Calculated properties

BeRh3Mg [Pm-3m] | r²SCAN+rVV10 | formation enthalpy -0.06 eV per atom
Pd2Zr2N [P-3m1] | r2SCAN | shear modulus of elasticity 46 GPa | Young's modulus (Y) 126 GPa
La3Ir2O [C2/c] | r2SCAN | density 9.51 g/cm³ | signed distance to the hull of all other phases (positive above) 104 meV/atom | crystal binding energy relative to isolated atoms 6.29 eV per atom | Fermi-level density of states 0.43 per eV per atom
CdBaSiSe4 [Fdd2] | r²SCAN+rVV10 | magnetic moment per atom 0.00 μB per atom